Relaxed structures from a DFT study of Fe on Ga's site at the threading edge (a-type) dislocation in GaN (P63mc)

They can include metastable forms and reference structures, such as a clean host or a free molecule. Learned potentials proposed many of the starting structures, and made any amorphous part.

The defect in the dipole's cell (FeGa339N340, charge +1, net moment 6 μB), relaxed in r2SCAN:
680
Lattice="27.1075 0 -0.0001 1.6682 27.6389 -0.0003 0 0 10.3674" pbc="T T T"
Ga 19.48 0.194 0.001
Ga 22.84 0.234 0.001
Ga 16.118 0.287 0.001
Ga 26.238 0.38 0
Ga 12.716 0.481 0
Ga 2.539 0.553 -0.001
Ga 5.941 0.691 -0.001
Ga 9.313 0.665 0
Ga 7.633 3.451 -0.001
Ga 12.34 20.105 -0.001
Fe 21.131 22.298 0.018
Ga 24.732 22.529 -0.001
Ga 17.553 22.564 0.001
Ga 19.434 25.136 0.009
Ga 22.848 25.111 0.009
Ga 16.008 25.345 0.002
Ga 26.279 25.283 0.002
Ga 2.575 25.459 -0.001
Ga 12.621 25.532 0
Ga 9.28 25.617 -0.001
Ga 21.164 19.21 0.123
N 18.022 8.425 1.946
N 21.158 8.38 1.945
N 24.299 8.43 1.945
N 14.925 8.562 1.945
N 27.407 8.573 1.944
N 3.323 8.798 1.935
N 11.907 8.777 1.938
N 6.137 9.196 1.888
N 9.092 9.175 1.892
N 19.625 11.173 1.937
N 22.694 11.172 1.936
N 16.584 11.306 1.939
N 25.741 11.304 1.937
N 1.628 11.535 1.937
N 13.594 11.529 1.938
N 4.562 11.83 1.922
N 10.664 11.818 1.924
N 7.617 11.944 1.919
N 21.158 13.918 1.926
N 18.144 14.032 1.931
N 24.177 14.02 1.929
N 15.175 14.286 1.938
N 27.149 14.28 1.936
N 3.02 14.525 1.933
N 12.201 14.523 1.935
N 6.071 14.662 1.932
N 9.158 14.661 1.932
N 19.677 16.717 1.915
N 22.643 16.699 1.912
N 16.754 17.037 1.937
N 25.566 17.018 1.934
N 1.454 17.244 1.938
N 13.761 17.254 1.939
N 4.512 17.386 1.939
N 7.613 17.435 1.939
N 10.71 17.391 1.94
N 21.167 19.489 1.922
N 23.894 19.75 1.925
N 18.424 19.775 1.928
N 26.887 19.949 1.937
N 15.427 19.975 1.94
N 2.879 20.087 1.943
N 12.337 20.107 1.944
N 6.03 20.166 1.945
N 9.193 20.174 1.945
N 19.481 0.17 1.968
N 22.836 0.204 1.967
N 16.122 0.258 1.969
N 26.234 0.345 1.963
N 12.721 0.45 1.967
N 2.537 0.519 1.964
N 9.315 0.644 1.971
N 5.941 0.67 1.97
N 17.839 2.918 1.962
N 21.153 2.889 1.961
N 24.484 2.948 1.96
N 14.497 3.034 1.964
N 0.751 3.084 1.961
N 11.095 3.234 1.969
N 4.169 3.272 1.967
N 7.634 3.444 1.982
N 19.527 5.625 1.955
N 22.787 5.631 1.955
N 16.262 5.697 1.958
N 26.07 5.716 1.956
N 12.959 5.848 1.963
N 2.289 5.877 1.961
N 9.556 6.121 1.975
N 5.706 6.15 1.973
N 21.127 22.328 1.977
N 17.556 22.541 1.967
N 24.73 22.504 1.965
N 14.185 22.747 1.959
N 28.119 22.698 1.956
N 4.329 22.833 1.954
N 7.613 22.892 1.955
N 10.889 22.864 1.956
N 19.437 25.112 1.979
N 22.844 25.085 1.978
N 26.277 25.248 1.965
N 16.012 25.314 1.968
N 2.573 25.425 1.96
N 12.624 25.508 1.964
N 5.943 25.563 1.961
N 9.281 25.596 1.963
Ga 19.49 2.022 2.592
Ga 16.147 2.108 2.592
Ga 22.827 2.052 2.591
Ga 26.198 2.182 2.592
Ga 12.76 2.295 2.595
Ga 2.494 2.357 2.594
Ga 5.926 2.527 2.598
Ga 9.335 2.503 2.598
Ga 21.157 4.731 2.59
Ga 17.878 4.76 2.59
Ga 24.446 4.787 2.59
Ga 0.661 4.917 2.59
Ga 14.578 4.874 2.591
Ga 4.055 5.106 2.596
Ga 11.203 5.072 2.597
Ga 7.643 5.306 2.635
Ga 16.428 7.534 2.592
Ga 19.576 7.463 2.59
Ga 22.743 7.469 2.59
Ga 25.9 7.551 2.59
Ga 1.903 7.697 2.591
Ga 13.328 7.674 2.592
Ga 4.913 7.905 2.59
Ga 10.317 7.883 2.592
Ga 21.159 10.21 2.59
Ga 18.067 10.258 2.591
Ga 24.254 10.262 2.59
Ga 15.019 10.402 2.591
Ga 27.31 10.41 2.59
Ga 3.197 10.638 2.587
Ga 12.029 10.622 2.588
Ga 6.114 10.986 2.588
Ga 9.112 10.972 2.589
Ga 19.622 12.992 2.587
Ga 22.694 12.99 2.587
Ga 16.588 13.138 2.588
Ga 25.735 13.133 2.587
Ga 1.608 13.379 2.586
Ga 13.613 13.375 2.587
Ga 4.58 13.644 2.589
Ga 10.644 13.634 2.589
Ga 7.614 13.746 2.589
Ga 21.155 15.717 2.582
Ga 18.127 15.849 2.583
Ga 24.192 15.834 2.583
Ga 15.186 16.131 2.586
Ga 27.137 16.122 2.585
Ga 3.022 16.353 2.588
Ga 12.197 16.353 2.589
Ga 6.074 16.482 2.589
Ga 9.151 16.482 2.589
Ga 19.711 18.519 2.569
Ga 22.608 18.496 2.568
Ga 16.852 18.881 2.588
Ga 25.464 18.857 2.586
Ga 1.372 19.078 2.587
Ga 13.839 19.091 2.589
Ga 4.475 19.216 2.587
Ga 10.747 19.222 2.588
Ga 7.613 19.264 2.588
Ga 19.197 21.504 2.571
Ga 23.09 21.467 2.572
Ga 15.797 21.784 2.581
Ga 26.499 21.752 2.58
Ga 2.71 21.912 2.584
Ga 12.5 21.935 2.585
Ga 5.986 21.998 2.586
Ga 9.241 22.006 2.587
Ga 21.136 24.192 2.587
Ga 24.606 24.336 2.589
Ga 17.674 24.378 2.589
Ga 28.023 24.526 2.588
Ga 14.272 24.582 2.589
Ga 4.287 24.667 2.588
Ga 7.617 24.729 2.589
Ga 10.931 24.702 2.589
Ga 22.83 26.949 2.593
Ga 19.456 26.975 2.593
Ga 26.234 27.088 2.591
Ga 16.052 27.16 2.592
Ga 2.535 27.26 2.591
Ga 5.932 27.406 2.591
Ga 9.29 27.444 2.592
Ga 12.651 27.354 2.592
Ga 7.608 8.449 2.716
N 21.158 4.747 4.547
N 17.88 4.776 4.549
N 24.445 4.807 4.547
N 0.658 4.942 4.549
N 16.433 7.532 4.537
N 19.577 7.465 4.538
N 22.742 7.473 4.537
N 25.895 7.552 4.535
N 1.89 7.689 4.53
N 13.341 7.663 4.533
N 4.886 7.884 4.52
N 10.341 7.861 4.523
N 7.606 8.159 4.51
N 18.061 10.248 4.532
N 21.159 10.204 4.531
N 24.26 10.253 4.531
N 15.009 10.383 4.532
N 27.319 10.394 4.53
N 3.208 10.619 4.527
N 12.016 10.6 4.529
N 6.129 10.943 4.505
N 9.096 10.926 4.508
N 19.614 12.979 4.524
N 22.701 12.978 4.524
N 16.571 13.116 4.526
N 25.752 13.113 4.525
N 1.624 13.357 4.528
N 13.596 13.351 4.53
N 4.595 13.619 4.521
N 10.628 13.608 4.523
N 7.614 13.723 4.518
N 21.155 15.696 4.511
N 18.108 15.822 4.515
N 24.21 15.808 4.514
N 15.176 16.109 4.53
N 27.146 16.101 4.528
N 3.032 16.334 4.529
N 12.187 16.333 4.53
N 6.078 16.468 4.528
N 9.147 16.466 4.529
N 22.636 18.444 4.478
N 19.679 18.465 4.481
N 25.452 18.839 4.526
N 16.863 18.861 4.529
N 1.367 19.065 4.535
N 13.845 19.076 4.536
N 4.474 19.209 4.536
N 10.748 19.213 4.537
N 7.613 19.259 4.537
N 2.704 21.923 4.547
N 12.507 21.942 4.549
N 5.984 22.008 4.546
N 9.244 22.014 4.546
N 19.49 2.043 4.556
N 16.145 2.133 4.557
N 22.829 2.077 4.554
N 26.2 2.215 4.553
N 12.756 2.327 4.56
N 2.497 2.392 4.557
N 9.331 2.529 4.569
N 5.928 2.554 4.568
N 14.581 4.894 4.552
N 4.053 5.136 4.559
N 11.203 5.1 4.561
N 7.638 5.322 4.594
N 19.21 21.52 4.561
N 23.072 21.49 4.559
N 15.808 21.791 4.554
N 26.487 21.762 4.552
N 21.136 24.196 4.573
N 17.674 24.407 4.561
N 24.604 24.368 4.559
N 14.272 24.606 4.555
N 28.022 24.556 4.553
N 4.288 24.692 4.551
N 7.618 24.75 4.552
N 10.931 24.721 4.553
N 19.454 26.996 4.564
N 22.83 26.969 4.563
N 26.236 27.122 4.556
N 16.048 27.191 4.559
N 2.538 27.296 4.555
N 5.935 27.436 4.557
N 12.647 27.382 4.559
N 9.29 27.468 4.559
Ga 19.48 0.195 5.186
Ga 22.839 0.233 5.184
Ga 16.118 0.286 5.185
Ga 26.237 0.38 5.183
Ga 12.717 0.481 5.184
Ga 2.539 0.552 5.183
Ga 5.941 0.691 5.183
Ga 9.313 0.665 5.184
Ga 17.839 2.938 5.182
Ga 21.154 2.91 5.182
Ga 24.485 2.973 5.181
Ga 0.75 3.114 5.181
Ga 14.496 3.058 5.182
Ga 4.169 3.303 5.181
Ga 11.093 3.263 5.181
Ga 7.633 3.451 5.183
Ga 19.529 5.633 5.179
Ga 22.787 5.641 5.178
Ga 16.268 5.704 5.178
Ga 26.065 5.727 5.176
Ga 2.281 5.886 5.173
Ga 12.967 5.854 5.174
Ga 9.553 6.135 5.172
Ga 5.708 6.168 5.171
Ga 18.024 8.417 5.181
Ga 21.158 8.374 5.18
Ga 24.298 8.423 5.18
Ga 14.929 8.546 5.181
Ga 27.403 8.559 5.18
Ga 3.313 8.779 5.179
Ga 11.915 8.756 5.181
Ga 6.165 9.146 5.162
Ga 9.061 9.124 5.164
Ga 19.62 11.157 5.181
Ga 22.698 11.157 5.181
Ga 16.574 11.285 5.181
Ga 25.75 11.285 5.18
Ga 1.636 11.515 5.178
Ga 13.585 11.506 5.179
Ga 4.58 11.806 5.176
Ga 10.646 11.792 5.176
Ga 7.616 11.924 5.175
Ga 21.158 13.894 5.18
Ga 18.128 14.005 5.181
Ga 24.192 13.995 5.18
Ga 15.158 14.262 5.178
Ga 27.165 14.258 5.177
Ga 3.037 14.505 5.179
Ga 12.184 14.501 5.18
Ga 6.077 14.649 5.179
Ga 9.15 14.648 5.18
Ga 19.659 16.669 5.18
Ga 22.658 16.654 5.179
Ga 16.742 17.016 5.178
Ga 25.576 16.999 5.177
Ga 1.462 17.227 5.181
Ga 13.752 17.236 5.182
Ga 4.518 17.377 5.182
Ga 7.613 17.429 5.181
Ga 10.705 17.381 5.182
Ga 23.861 19.732 5.179
Ga 18.453 19.756 5.181
Ga 26.871 19.941 5.182
Ga 15.441 19.965 5.183
Ga 2.873 20.088 5.182
Ga 12.342 20.105 5.183
Ga 6.029 20.17 5.181
Ga 9.195 20.176 5.182
Ga 21.125 22.334 5.227
Ga 24.722 22.533 5.185
Ga 17.562 22.568 5.186
Ga 28.114 22.722 5.181
Ga 14.19 22.766 5.182
Ga 4.327 22.853 5.181
Ga 7.614 22.908 5.181
Ga 10.891 22.879 5.181
Ga 19.434 25.136 5.191
Ga 22.846 25.111 5.19
Ga 16.008 25.346 5.186
Ga 26.279 25.284 5.186
Ga 2.575 25.458 5.183
Ga 12.622 25.532 5.183
Ga 5.944 25.588 5.182
Ga 9.281 25.617 5.183
Ga 21.164 19.189 5.306
N 26.234 0.345 7.147
N 2.537 0.519 7.148
N 17.839 2.917 7.146
N 21.153 2.889 7.144
N 24.484 2.948 7.144
N 14.497 3.034 7.148
N 0.751 3.084 7.145
N 19.527 5.624 7.139
N 22.787 5.631 7.138
N 16.262 5.697 7.141
N 26.07 5.716 7.14
N 12.959 5.848 7.147
N 2.289 5.877 7.145
N 18.022 8.425 7.129
N 21.158 8.379 7.129
N 24.299 8.429 7.128
N 14.925 8.562 7.129
N 27.408 8.573 7.127
N 3.323 8.798 7.119
N 11.907 8.777 7.122
N 6.137 9.196 7.072
N 9.092 9.175 7.075
N 19.625 11.173 7.121
N 22.694 11.171 7.12
N 16.584 11.305 7.122
N 25.741 11.303 7.121
N 1.628 11.535 7.12
N 13.594 11.529 7.122
N 4.562 11.83 7.106
N 10.664 11.818 7.108
N 7.617 11.944 7.103
N 21.158 13.917 7.11
N 18.144 14.031 7.114
N 24.177 14.02 7.113
N 15.175 14.286 7.121
N 27.149 14.28 7.12
N 3.02 14.525 7.117
N 12.201 14.523 7.118
N 6.071 14.662 7.116
N 9.158 14.661 7.116
N 19.675 16.715 7.099
N 22.643 16.697 7.097
N 16.754 17.037 7.119
N 25.565 17.018 7.117
N 1.453 17.244 7.122
N 13.762 17.255 7.123
N 4.512 17.386 7.122
N 7.613 17.435 7.123
N 10.71 17.391 7.123
N 21.166 19.478 7.099
N 18.427 19.776 7.113
N 23.89 19.752 7.109
N 26.886 19.949 7.121
N 15.428 19.975 7.123
N 2.878 20.087 7.126
N 12.337 20.107 7.128
N 6.03 20.166 7.128
N 9.194 20.174 7.129
N 24.727 22.504 7.149
N 14.186 22.746 7.142
N 28.118 22.698 7.139
N 4.328 22.833 7.138
N 7.613 22.892 7.138
N 10.889 22.864 7.14
N 26.277 25.248 7.149
N 2.573 25.425 7.144
N 12.624 25.507 7.148
N 5.943 25.563 7.145
N 9.281 25.596 7.147
N 19.481 0.17 7.153
N 22.836 0.203 7.15
N 16.123 0.257 7.152
N 12.721 0.45 7.151
N 9.315 0.644 7.154
N 5.941 0.669 7.154
N 11.095 3.234 7.153
N 4.169 3.272 7.151
N 7.634 3.444 7.165
N 9.556 6.121 7.159
N 5.706 6.15 7.157
N 21.131 22.316 7.191
N 17.56 22.54 7.151
N 19.439 25.109 7.162
N 22.844 25.084 7.161
N 16.012 25.314 7.151
Ga 19.49 2.021 7.776
Ga 16.148 2.108 7.776
Ga 22.827 2.051 7.775
Ga 26.198 2.182 7.775
Ga 12.76 2.295 7.778
Ga 2.494 2.357 7.778
Ga 5.926 2.527 7.781
Ga 9.335 2.503 7.782
Ga 21.157 4.731 7.774
Ga 17.878 4.76 7.774
Ga 24.446 4.787 7.773
Ga 0.661 4.917 7.774
Ga 14.578 4.874 7.775
Ga 4.055 5.106 7.779
Ga 11.204 5.072 7.78
Ga 7.643 5.306 7.819
Ga 16.428 7.534 7.775
Ga 19.576 7.463 7.774
Ga 22.743 7.469 7.774
Ga 25.9 7.551 7.774
Ga 1.903 7.697 7.775
Ga 13.328 7.673 7.776
Ga 4.913 7.905 7.774
Ga 10.317 7.883 7.776
Ga 21.159 10.21 7.773
Ga 18.067 10.258 7.774
Ga 24.254 10.262 7.774
Ga 15.019 10.402 7.774
Ga 27.31 10.41 7.773
Ga 3.197 10.638 7.77
Ga 12.029 10.622 7.771
Ga 6.114 10.986 7.771
Ga 9.112 10.972 7.772
Ga 19.622 12.992 7.771
Ga 22.694 12.99 7.771
Ga 16.588 13.137 7.772
Ga 25.735 13.133 7.771
Ga 1.607 13.379 7.769
Ga 13.613 13.375 7.77
Ga 4.58 13.644 7.772
Ga 10.644 13.634 7.773
Ga 7.614 13.746 7.773
Ga 21.155 15.717 7.766
Ga 18.126 15.848 7.768
Ga 24.192 15.833 7.767
Ga 15.186 16.131 7.77
Ga 27.137 16.122 7.769
Ga 3.022 16.353 7.772
Ga 12.197 16.353 7.773
Ga 6.074 16.482 7.773
Ga 9.151 16.482 7.773
Ga 19.711 18.518 7.756
Ga 22.608 18.495 7.755
Ga 16.853 18.881 7.77
Ga 25.463 18.857 7.769
Ga 1.372 19.079 7.771
Ga 13.84 19.092 7.772
Ga 4.475 19.216 7.771
Ga 10.747 19.222 7.772
Ga 7.613 19.264 7.771
Ga 19.201 21.504 7.769
Ga 23.082 21.469 7.768
Ga 15.798 21.784 7.765
Ga 26.498 21.752 7.763
Ga 2.71 21.912 7.767
Ga 12.501 21.935 7.769
Ga 5.986 21.998 7.77
Ga 9.241 22.006 7.77
Ga 21.138 24.187 7.781
Ga 24.605 24.336 7.773
Ga 17.674 24.377 7.774
Ga 28.023 24.526 7.772
Ga 14.272 24.582 7.773
Ga 4.287 24.667 7.772
Ga 7.617 24.729 7.772
Ga 10.931 24.702 7.773
Ga 22.83 26.947 7.777
Ga 19.456 26.974 7.777
Ga 26.233 27.088 7.775
Ga 16.052 27.159 7.776
Ga 2.535 27.26 7.775
Ga 5.932 27.406 7.775
Ga 9.29 27.444 7.776
Ga 12.651 27.354 7.776
Ga 7.608 8.449 7.9
N 19.49 2.043 9.74
N 16.145 2.133 9.74
N 22.829 2.077 9.738
N 26.2 2.215 9.736
N 12.756 2.327 9.743
N 2.497 2.392 9.741
N 21.158 4.747 9.731
N 17.88 4.776 9.733
N 24.445 4.807 9.731
N 0.658 4.942 9.733
N 14.58 4.894 9.735
N 4.053 5.137 9.743
N 11.203 5.1 9.745
N 16.433 7.532 9.721
N 19.577 7.465 9.722
N 22.742 7.473 9.721
N 25.895 7.552 9.719
N 1.889 7.689 9.714
N 13.341 7.663 9.716
N 4.886 7.884 9.704
N 10.341 7.861 9.707
N 7.606 8.159 9.694
N 18.061 10.248 9.715
N 21.159 10.204 9.715
N 24.26 10.253 9.714
N 15.01 10.383 9.715
N 27.319 10.394 9.714
N 3.208 10.618 9.711
N 12.016 10.6 9.713
N 6.13 10.943 9.689
N 9.096 10.926 9.691
N 19.615 12.979 9.708
N 22.7 12.978 9.707
N 16.571 13.116 9.71
N 25.751 13.114 9.709
N 1.625 13.356 9.712
N 13.595 13.35 9.713
N 4.595 13.619 9.705
N 10.628 13.608 9.706
N 7.614 13.723 9.702
N 21.155 15.698 9.694
N 18.109 15.823 9.699
N 24.209 15.81 9.698
N 15.175 16.107 9.713
N 27.147 16.1 9.711
N 3.033 16.334 9.713
N 12.187 16.332 9.714
N 6.078 16.467 9.712
N 9.147 16.466 9.712
N 19.681 18.471 9.668
N 22.634 18.45 9.666
N 25.459 18.834 9.708
N 16.855 18.855 9.711
N 1.369 19.064 9.718
N 13.842 19.075 9.72
N 4.475 19.209 9.72
N 10.747 19.213 9.721
N 7.613 19.259 9.72
N 15.798 21.79 9.737
N 26.496 21.761 9.735
N 2.707 21.922 9.731
N 12.504 21.942 9.732
N 5.985 22.008 9.729
N 9.243 22.014 9.73
N 17.672 24.405 9.745
N 24.605 24.366 9.743
N 14.271 24.606 9.739
N 28.023 24.556 9.736
N 4.288 24.692 9.735
N 7.618 24.75 9.735
N 10.931 24.722 9.736
N 19.452 26.998 9.748
N 22.832 26.971 9.747
N 26.236 27.121 9.74
N 16.047 27.191 9.743
N 2.538 27.296 9.738
N 5.936 27.436 9.741
N 12.646 27.383 9.743
N 9.29 27.469 9.742
N 9.331 2.529 9.752
N 5.928 2.554 9.751
N 7.638 5.322 9.778
N 19.178 21.512 9.754
N 23.103 21.481 9.752
N 21.135 24.205 9.767
Ga 6.165 9.146 10.346
Ga 9.06 9.124 10.348
Ga 17.839 2.937 10.365
Ga 21.154 2.91 10.365
Ga 24.485 2.973 10.364
Ga 0.75 3.114 10.364
Ga 14.496 3.058 10.365
Ga 4.169 3.303 10.364
Ga 11.093 3.263 10.365
Ga 19.529 5.633 10.363
Ga 22.787 5.641 10.362
Ga 16.268 5.704 10.362
Ga 26.065 5.727 10.36
Ga 2.281 5.886 10.356
Ga 12.967 5.854 10.358
Ga 9.553 6.135 10.356
Ga 5.708 6.168 10.354
Ga 18.024 8.417 10.364
Ga 21.158 8.375 10.364
Ga 24.298 8.423 10.363
Ga 14.929 8.547 10.365
Ga 27.403 8.559 10.363
Ga 3.313 8.778 10.363
Ga 11.915 8.756 10.365
Ga 19.621 11.158 10.365
Ga 22.697 11.157 10.364
Ga 16.574 11.285 10.365
Ga 25.75 11.285 10.364
Ga 1.637 11.514 10.361
Ga 13.585 11.506 10.363
Ga 4.58 11.806 10.359
Ga 10.646 11.792 10.36
Ga 7.616 11.924 10.359
Ga 21.158 13.895 10.364
Ga 18.128 14.006 10.364
Ga 24.192 13.996 10.364
Ga 15.158 14.261 10.362
Ga 27.166 14.257 10.361
Ga 3.037 14.505 10.363
Ga 12.184 14.501 10.364
Ga 6.077 14.649 10.363
Ga 9.15 14.647 10.363
Ga 19.66 16.674 10.363
Ga 22.657 16.659 10.362
Ga 16.74 17.014 10.363
Ga 25.578 16.996 10.362
Ga 1.463 17.227 10.365
Ga 13.751 17.235 10.365
Ga 4.518 17.377 10.365
Ga 7.613 17.429 10.365
Ga 10.704 17.38 10.366
Ga 23.874 19.731 10.36
Ga 18.44 19.753 10.363
Ga 26.875 19.94 10.365
Ga 15.437 19.964 10.366
Ga 2.874 20.088 10.365
Ga 6.029 20.17 10.365
Ga 9.194 20.176 10.366
Ga 28.117 22.722 10.365
Ga 14.186 22.766 10.366
Ga 4.328 22.853 10.364
Ga 7.614 22.908 10.365
Ga 10.89 22.88 10.365
Ga 5.945 25.588 10.366
